Simulation summary

HSE06 hybrid DFT predicts that Au2MnZrSe4 [No. 42] (remark: doubtful) has a m_h* (harmonic average over directions) of 0.848 m₀.
DFT (PBEsol) gives AgCuAl2Se4 [No. 82] a m_h* (harmonic average over directions) of 0.356 m₀, a shear modulus (VRH average) of 23.38 GPa, a VRH Young's modulus of 62.89 GPa, an elastic stiffness constant C11 of 88.04 GPa and an elastic stiffness constant C12 of 56.95 GPa.
optPBE-vdW gives Li2PbGeTeS2Se [No. 8] (remark: doubtful) a m_h* (harmonic average over directions) of 0.802 m₀.
TASK predicts that KC2O2 [C2/m] (remark: doubtful) has a m_h* (harmonic average over directions) of 6.478 m₀.
DFT (PBEsol) gives ZnPb2HgS4 [No. 111] a m_h* (harmonic average over directions) of 0.635 m₀.
DFT (PBEsol) gives Sr2SnSe3 [P-3m1] a m_h* (harmonic average over directions) of 0.439 m₀, a shear modulus (VRH average) of 27.93 GPa, a VRH Young's modulus of 70.29 GPa, an elastic stiffness constant C11 of 82.20 GPa and an elastic stiffness constant C12 of 24.72 GPa.
MGGAC predicts that MgHgS2 [No. 166] has a m_h* (harmonic average over directions) of 1.083 m₀.
optB88-vdW predicts that Al3Ga2As5 [R3m] has a m_h* (harmonic average over directions) of 0.175 m₀.
r2SCAN+D3(BJ) predicts that Sr2CdS3 [No. 71] (remark: doubtful) has a m_h* (harmonic average over directions) of 0.683 m₀.
OFR2 predicts that RbCsCaH4 [No. 107] has a m_h* (harmonic average over directions) of 1.196 m₀.
LDA+U predicts that BaTiP2O8 [No. 164] (remark: doubtful) has a m_h* (harmonic average over directions) of 2.700 m₀.
GAM gives RbAg2Cl3 [No. 71] a m_h* (harmonic average over directions) of 1.322 m₀.
DFT (PBEsol) gives In2GaAl2N5 [No. 8] (remark: doubtful) a m_h* (harmonic average over directions) of 0.394 m₀.
AM05 gives Cd2HgZnTe4 [No. 115] (remark: doubtful: the gap is so narrow that the bands may be inverted) a m_h* (harmonic average over directions) of 0.074 m₀.
DFT (PBEsol) predicts that Cd3Be2S4Se [No. 160] has a m_h* (harmonic average over directions) of 0.346 m₀, a shear modulus (VRH average) of 20.24 GPa, a VRH Young's modulus of 55.01 GPa, an elastic stiffness constant C11 of 85.04 GPa and an elastic stiffness constant C12 of 45.30 GPa.
MVS gives NaAg3HfS4 [No. 215] a m_h* (harmonic average over directions) of 0.823 m₀.
DFT (PBEsol) gives CdBe4S2Se3 [No. 160] a m_h* (harmonic average over directions) of 0.624 m₀, a shear modulus (VRH average) of 41.73 GPa, a VRH Young's modulus of 105.8 GPa, an elastic stiffness constant C11 of 132.7 GPa and an elastic stiffness constant C12 of 43.50 GPa.
r2SCAN meta-GGA predicts that CdBeSSe [No. 156] has a m_h* (harmonic average over directions) of 0.534 m₀.
r2SCAN meta-GGA predicts that Cs6AgAu3I2 [No. 107] has a m_h* (harmonic average over directions) of 0.485 m₀, a highest zone-center phonon frequency of the computed cell of 77.71 cm^-1 and an energy relative to the composition-weighted average of Cs3Au2I and Cs3Ag2I in their P4/mmm forms of 1.588 meV/atom.
PBEsol+U gives CuCdAlS3 [No. 8] (remark: doubtful) a m_h* (harmonic average over directions) of 0.934 m₀.
r2SCAN+D3(BJ) predicts that La2SeF2Cl2 [No. 166] has a m_h* (harmonic average over directions) of 1.003 m₀.
SCAN+rVV10 gives BaBi2O4 [No. 63] a m_h* (harmonic average over directions) of 1.298 m₀.
r2SCAN meta-GGA predicts that BGe2P [No. 122] has a m_h* (harmonic average over directions) of 0.212 m₀ and a highest zone-center phonon frequency of the computed cell of 672.0 cm^-1.
DFT (PBEsol) predicts that CsRbLi2Sn2S4 [No. 8] has a m_h* (harmonic average over directions) of 1.462 m₀, a shear modulus (VRH average) of 7.66 GPa, a VRH Young's modulus of 19.99 GPa, a VRH Poisson's ratio of 0.306 and a longitudinal sound speed in the polycrystalline material of 2.737 km s⁻¹.